Computed values

* (100)-oriented Cr2ThSi2C surface (space group #123): DFT (r2SCAN) γ_surf 1.83 J/m2
* (-111)-oriented NiCoLa11Sb10Te surface (space group #1): DFT (r2SCAN) γ_surf 0.84 J/m2
* ZnMn3O4 (space group Pmm2), (100) surface: r²SCAN+U γ_surf 1.22 J/m2
* (112)-oriented CuIr5La8 surface (space group #82): DFT (r2SCAN) γ_surf 0.92 J/m2
* BiInO3 (space group Pnma), (110) surface: DFT (r2SCAN) γ_surf 0.91 J/m2
* (101)-oriented Al2MgB28 surface (space group #1): DFT (r2SCAN) (remark: may be polar) γ_surf 2.58 J/m2
* (102)-oriented T′-phase lanthanum cuprate surface: DFT (r2SCAN) (remark: may be polar) γ_surf 0.96 J/m2
* (101)-oriented In3Na surface (space group #12): DFT (r2SCAN) γ_surf 0.46 J/m2
* (114)-oriented Mo2V2TaC3 surface (space group #139): DFT (PBEsol) γ_surf 2.54 J/m2
* (10-10)-oriented Cr6SbSe5 surface (space group #189): r²SCAN+rVV10 γ_surf 0.84 J/m2
* (100)-oriented Ga2TeSe2 surface (space group #9): r²SCAN+rVV10 γ_surf 0.53 J/m2
* (321)-oriented willemite-II silicon nitride surface (space group #220): DFT (r2SCAN) (remark: may be polar) γ_surf 3.13 J/m2; vs measured: Si3N4 (phase not stated): mean surface energy = 1.8 J/m² (clean powder surface)
* (101)-oriented Be15SiB2C6 surface (space group #44): DFT (r2SCAN) γ_surf 1.43 J/m2
* TaMn6Pd (space group Amm2), (011) surface: DFT (r2SCAN) γ_surf 1.94 J/m2
* (114)-oriented Ni2TcB2 surface (space group #47), treated as non-magnetic: DFT (r2SCAN) γ_surf 2.20 J/m2
* (01-15)-oriented Cu5Co3 surface (space group #166): DFT (r2SCAN) γ_surf 1.97 J/m2